## zinc-blende Si₀.₅Ge₀.₅ [F4̄3m], Ta_Si defect, an ordered alloy, charge +1, atom: Ge with 3 Si at 2.46 to 3.11 Å, 1 Ta at 2.64 Å and 1 Ge at 2.75 Å, 1.7 Å from the defect
PBEsol ΔSCF on r2SCAN geometries results
remark: such values missed their lab check; one k-point can split like atoms by about 0.3 eV
Ge 2p XPS chemical shift relative to the defect-free host: -0.10 eV

## adsorbed F atom on the bare (0001) surface of cobalt, θ = 1.19 nm⁻²
vdW-DF2 results
remark: the same calculation in r2SCAN+rVV10 missed its lab check
adsorption energy, negative when adsorption is favourable: -4.18 eV
energy of adsorption from half an isolated F₂ molecule: -3.27 eV